1. SrScAgTe₃ (space group No. 11): GGA-PBEsol formation energy -1.13 eV per atom
2. Zr2PdNi3In2 (space group P-4m2), Ti substituting for Zr, 1 in 8: GGA-PBEsol substitution energy 0.39 eV
3. Ga₃Al₂P₃Sb₂(100) surface (space group No. 44), 8.1 Å film: optPBE-vdW (remark: doubtful: it includes the strain energy of another functional's geometry) surface energy 0.71 J/m²
4. Hg₆S₂Se₃Te (space group No. 115): HSE calculated gap between filled and empty levels 0.000 eV
5. TiTaMo₂ (space group No. 99), neutral Ti antisite on the Mo site (Ti_Mo) (8-fold site), 32-atom cell: r²SCAN density of states within about 0.4 eV of the Fermi level 1.034 states/eV per atom
6. Cu₂Al₅ (space group No. 139): GGA-PBEsol calculated band gap 0.00 eV
7. L12 Pt3In (space group Pm-3m), Mo substituting for In, 1 in 8: HSE substitution energy 0.23 eV
8. Nb4Au (space group C2/m): PET-MAD-S 1.6 (machine-learned potential) (remark: without LO-TO splitting) highest zone-center phonon 213 cm⁻¹
9. Mg3H4Si2O9 (space group P31m), sheet, 2 layers: r2SCAN+rVV10 calculated band gap 0.24 eV
10. Sc₂Rh₄Pt₂B(101) surface (space group No. 139), 4.6 Å film: r²SCAN density of states within about 0.2 eV of the Fermi level 0.975 states/eV per atom
11. Ag₂Cu₇(100) surface (space group No. 12), 5.2 Å film: r²SCAN work function 4.39 eV
12. MgZnCd₂O₄ (space group No. 47): MS-B86bl formation energy -1.26 eV per atom
13. Zr₆N₅(110) surface (space group No. 12), 9.3 Å film: r²SCAN mean distance to the nearest neighbour 2.167 Å, distance between the film's outermost nuclei 8.257 Å, shortest distance between two atoms 2.076 Å
14. Rb₂Mn₃Se₄ (space group No. 72), neutral interstitial Rb (Rbᵢ), 36-atom cell: HSE12s (remark: not the ground state) calculated widest gap near the Fermi level 2.035 eV, calculated gap between filled and empty levels 0.115 eV, net spin moment of the cell 59 μB, largest spin moment on one atom 4.616 μB
15. RbCoBiCl₆(112̄0) surface (space group No. 149), 10.0 Å film: r2SCAN+rVV10 magnetic moment 0.33 μB per atom
16. Ge₂Si₅C(010) surface (space group No. 8), 9.2 Å film: SOGGA ionization energy 4.65 eV
17. Rb₃CrH₆ (space group No. 225), neutral Rb vacancy defect (Vac_Rb) (12-fold site), 40-atom cell: optB86b-vdW+SOC net spin moment of the cell 11 μB, largest spin moment on one atom 2.736 μB, largest orbital moment on one atom, in size 0.103 μB
18. Cr (space group Pm-3n), (001) surface, 10.7 Å film: HSE (remark: doubtful: it includes the strain energy of another functional's geometry) surface energy 4.10 J/m²; vs measured: Cr (bcc, Im-3m): mean surface energy = 2.2 J/m²
19. anticotunnite Mg₂Si(001) surface, 16.0 Å film: EV93 density of states within about 0.2 eV of the Fermi level 0.184 states/eV per atom
20. WPdSi (space group No. 62): GGA-PBEsol volume 14.1 Å³ per atom
21. Co₇Ge (space group No. 25), neutral Ge vacancy defect (Vac_Ge), 32-atom cell, Ge-rich: GGA-PBEsol formation energy 2.55 eV
22. Mo₂V₂S₇Se (space group No. 156), neutral S vacancy defect (Va_S) (site 6 of 7), 36-atom cell: HISS net spin moment of the cell 6.075 μB, largest spin moment on one atom 1.262 μB
23. Cd₄Sn₂SeS₇ (space group No. 6): r²SCAN volume 27.2 Å³ per atom
24. MnAu₅Ni₆ (space group No. 25): MACE-MPA-0 (machine-learned potential) highest zone-centre vibration of the computed cell 250.1 cm⁻¹
25. TiNi₅ (space group No. 216): r2SCAN+rVV10 formation energy -0.20 eV per atom
26. ordered WS₁.₅Te₀.₅ (space group No. 10), sheet, 3 layers: HSE06+D3 calculated smallest direct gap 1.897 eV, hole mass (harmonic mean over directions) 0.800 m_e
27. TiNbWN₃ (space group No. 174), neutral W vacancy defect (Vac_W), 36-atom cell: r²SCAN mean outward shift of the defect site's first shell of neighbours 0.111 Å, largest shift of a host atom 0.122 Å
28. NbGeAs(100) surface (space group No. 129), 10.7 Å film: PBEsol+DMFT calculated band gap 0.00 eV
29. FeNb₂TeS₅ (space group No. 8): rVV10 density of states within about 0.4 eV of the Fermi level 0.427 states/eV per atom, spin polarisation near the Fermi level -56.23 %, largest spin moment on one atom 2.166 μB
30. Hf₂ZrC₃ (space group No. 164), neutral Zr vacancy defect (Vac_Zr), 36-atom cell, from the pure elements: GGA-PBEsol formation energy 9.75 eV
31. Ti₅Se₄ (space group No. 87), Zr atom occupying a Ti lattice site (Zr_Ti) (7-fold site), 1 in 15: r2SCAN+D3(BJ)+SOC density of states within about 0.4 eV of the Fermi level 0.740 states/eV per atom
32. Pd₄Ag(010) surface (space group No. 71), 7.8 Å film: HISS work function 5.02 eV